DFT results

HSE06 run on GeClBr in C2/m, no. 12 finished: theoretical Eg = 3.31 eV
r2SCAN+D3(BJ) run on Nb4TeS7 in P3m1 finished: theoretical Eg = 0.00 eV
HSE06 run on GaAl2P3 in I-4m2, no. 119, -1.2% uniaxial strain parallel to [001] finished: theoretical Eg = 2.19 eV
r2SCAN+rVV10+SOC run on CaHfSe3 in P-1 finished: theoretical Eg = 0.60 eV
DD-r2SCANH run on CuAlSSe in I212121, no. 24 finished: theoretical Eg = 2.92 eV
HSE06 run on GeO2 in P1 finished: theoretical Eg = 5.64 eV [measured: GeO2 (rutile, P42/mnm): optical gap 5.35 eV (direct-allowed transition)]
HSE06 run on D022 NbPd3 in I4/mmm finished: theoretical Eg = 0.00 eV
HSE06+D3(BJ) run on YHCl2 in P63/mmc finished: theoretical Eg = 5.34 eV
LDA run on sulvanite Cu3NbTe4 in P-43m, no. 215 finished: theoretical Eg = 0.86 eV
M08-HX run on Ag3AuTeSe in R3, no. 146, +1.6% (0001) biaxial strain finished: theoretical Eg = 3.71 eV
HSE06 run on B12SiC in R3m, no. 160 finished: theoretical Eg = 0.00 eV
HSE06 run on Sr2Ca4TeS5 in C2, no. 5 finished: theoretical Eg = 2.99 eV
r2SCAN+D3(BJ) run on AsTe2 in C2/m, no. 12 finished: theoretical Eg = 0.19 eV
optB88-vdW run on ordered MgSi0.25Ge0.75N2 in P1, no. 1 finished: theoretical Eg = 3.29 eV
LDA run on HfO2 (hafnium(IV) oxide) in Pbca, no. 61 finished: theoretical Eg = 4.16 eV [measured: HfO2 (phase not stated): band gap 5.9 eV]
HSE06 run on Y2GeO5 (yttrium oxyorthogermanate) in Cmc21, no. 36 finished: theoretical Eg = 3.92 eV
HSE06 run on ordered AlP0.625Sb0.375 in Pm, no. 6, +2.25% biaxial strain in (010), no Poisson relaxation finished: theoretical Eg = 1.04 eV
PBEsol run on Ru5Pt3 in Amm2, no. 38 finished: theoretical Eg = 0.00 eV
HISS run on TiGaSi in Cmcm, at 6 GPa finished: theoretical Eg = 0.00 eV
r2SCAN run on CaLaRhNi in Amm2, no. 38 finished: theoretical Eg = 0.00 eV
HSE06 run on PbSn2Te3 in P-3m1, no. 164 finished: theoretical Eg = 0.42 eV
HSE06 run on Na2CaCd2Te4 in C2/m finished: theoretical Eg = 1.93 eV
HSE06 run on In4BiSb3 in I4mm, no. 107, at a pressure of 0.5 GPa finished: theoretical Eg = 0.00 eV
HSE06 run on Zn3CdHg2Se4Te2 in Cm, no. 8 finished: theoretical Eg = 0.29 eV
WC run on Ti2WC2Si in P63mc, no. 186 finished: theoretical Eg = 0.00 eV
TM run on BaAgGa3 in I-4m2, no. 119 finished: theoretical Eg = 0.00 eV
TM run on TaRuRhCu in Pmmm finished: theoretical Eg = 0.00 eV
DD-r2SCANH run on ordered Ga0.4Sc0.4Al0.2N in R3m, no. 160, at a pressure of 12 GPa finished: theoretical Eg = 1.96 eV
optB86b-vdW run on Zn5In2S8 in I-4m2, no. 119 finished: theoretical Eg = 1.48 eV [measured: Zn5In2S8 (hexagonal): band gap 2.84 eV]
optB86b-vdW run on Zr2S3Se in P3m1, on the lattice of Mo2S3Se finished: theoretical Eg = 0.00 eV
HISS run on Ge3P4 in Fd-3m finished: theoretical Eg = 0.00 eV
HSE06 run on W4GaGeC2 in P-6m2, no. 187 finished: theoretical Eg = 0.00 eV